Calculated properties

## MgCu2Ga [P4/mmm, No. 123]
HSE06 results
energy of formation: -0.13 eV/atom

## Cs2LiYBr6 [Fm-3m]
PBEsol results
volume: 32.6 Å³/atom

## RbTlS [R3m]
RPA@r2SCAN results
energy of formation: -0.86 eV/atom

## Cd6Se3TeS2 [P31m, No. 157]
PBEsol results
longitudinal speed of sound in a polycrystal: 3.653 km/s
transverse speed of sound in a polycrystal: 1.677 km/s
elastic Debye temperature: 185.6 K

## Bi4TeSO12 [C222]
r²SCAN results
volume: 14.0 Å³/atom

## OsP4 [C2221]
r²SCAN results
remark: without LO-TO splitting
top optical phonon: 541 cm-1

## HfTiPd2W2 [Imm2, No. 44]
rev-vdW-DF2 results
density of states within about 0.2 eV of the Fermi level: 1.047 states/eV per atom

## MgGa2Al2 [I4/mmm, No. 139]
MACE-MPA-0 (machine-learned potential) results
lowest optical phonon at the zone centre (negative if imaginary): 66.35 cm⁻¹